According to LDA, MgIn2SiSn2 (Ibam) has a calculated band gap of 0.00 eV.